DFT results

At the HSE06 on r²SCAN geometries level, an O atom (bonded to 2 In and 1 Ga at 1.81 to 2.20 Å) in InGaZnO4 (amorphous, low density, 5.24 g/cm³) (defect-free, quenched sample 5) (remark: such values missed their lab check; a learned potential made the glass) shows a ¹⁷O quadrupole coupling C_Q (eQV_zz/h) of 5.83 MHz.

At the ωB97M-V/SMD//B3LYP-D4 level, the transition state in the aqueous cleavage of the In-O bond of In(OH)2(H2O)-OZn(OH)(H2O)2 (a cluster model of an oxide of In, Ga, Zn or Sn, such as IGZO or ITO) by acid hydrolysis with H3O⁺ (3 further explicit waters, etchant at 1 mol/L, hydrolysis; at this point: In-O breaks) shows an In-O Wiberg bond order (bond to the leaving group) of 0.12, an IAO atomic charge at the In centre of 1.63 e and an IAO-derived partial atomic charge on the O being displaced of -1.05 e.

According to HISS, interstitial C in low quartz (O2Si) (net spin 1 μB at charge +1 and 0 μB at charge 0) (remark: one charge is never the lowest (negative U); the same atoms are lower as another defect; such values missed their lab check) has a classical (Franck-Condon) emission energy for radiative electron capture at charge +1 of 4.41 eV, an E_opt (vertical), electron photoionization to the conduction band from charge 0 of 7.08 eV, a photon energy of vertical emission on hole capture at charge 0, if radiative of 1.89 eV and a vertical photoionization energy for hole emission from charge state +1 of 4.56 eV.

According to PBE0-D3(BJ)/SMD//B3LYP-D4 with 12 explicit outer waters, the aqueous equilibrium [Ti(H2O)7]⁴⁺ + Cl⁻ ⇌ [TiCl(H2O)5]³⁺ + 2 H2O (remark: the same calculation in ωB97M-V/SMD missed its lab check; the method's mean absolute error on like measurements is 2.2 log units) has a log K for binding at 25 °C of 9.5.